Computed values

According to r2SCAN, NaNbO₃ (R3m) has a magnetic moment per atom of 0.00 μB per atom.
At the HSE06 level, Mg3Be12Al2N12 (P-31m) shows a magnetic moment per atom of 0.00 μB per atom.
According to r2SCAN, Na₂CN₂ (Pa-3) has a magnetic moment per atom of 0.00 μB per atom.
At the r2SCAN level, RuAs (Pnma) shows a magnetic moment per atom of 0.00 μB per atom.
According to r2SCAN, Ba₂HgSbO₆ (Fm-3m) has a magnetic moment per atom of 0.00 μB per atom.
At the rev-vdW-DF2 level, PbSb₄Te₇ (P-3m1) shows a magnetic moment per atom of 0.00 μB per atom.
According to HSE06, BiTa₇O₁₉ (P-6c2) has a magnetic moment per atom of 0.00 μB per atom.
According to r2SCAN+rVV10, CaGe5P6Se17S (Pc) has a magnetic moment per atom of 0.00 μB per atom.